compound & symmetry & system & theory & remark & result \\
\hline
periodic bulk crystal of AlF3 & R-3c & etch reaction AlF3(s) + 2 Hacac(g) → AlF(acac)2(g) + 2 HF(g) & RPBE//r²SCAN+rVV10 & only r2SCAN+rVV10 has a lab check's verdict & overall reaction energy per atom removed 1.30 eV \\
gas-phase dissociative electron attachment e⁻ + C6HF5 → C6HF4⁻ (SMILES Fc1[c]cc(F)c(F)c1F) + F & - & parent molecule: pentafluorobenzene & r²SCAN-D4//ωB97X-D3(BJ) & not checked against measurements & thermodynamic energy threshold E_thr at 0 K 2.90 eV \\
m-HfO2 & - & point defect Co_i, charge +1, spin 1, about Ci symmetry, nucleus: Co with 4 O at 2.00 to 2.04 Å and 2 Hf at 2.48 Å, part of the defect and with the most spin & hybrid DFT (HSE06) & transition-metal guests' couplings missed their lab check; the orbital term is left out, and may be large & A_iso(⁵⁹Co) -114 MHz; anisotropic ⁵⁹Co hyperfine parameter b (A∥ = a + 2b) 44.9 MHz \\
ZnGaInO4 & P2/m, monoclinic & Sn_In-V_O complex, cation-ordered model, In site with 6 nearest-neighbour O averaging 2.19 Å, O site with 1 Ga and 3 In nearest neighbours averaging 2.15 Å, net spin moment 0 μB for charge +3 and 1 μB for charge +2, metastable structure for charge +2 & DD-r²SCAN + one-dimensional multiphonon theory with HSE06 coupling & one charge is never the lowest (negative U); the pair isn't bound at some charges; one vibration describes it poorly; from an extrapolated curve; near or past the s-wave limit, so it only shows fast capture; such values missed their lab check badly, and real capture can be far faster & direct non-radiative multiphonon capture cross-section for electrons at 300 K, defect initially in charge state +3 2.8e-11 cm² \\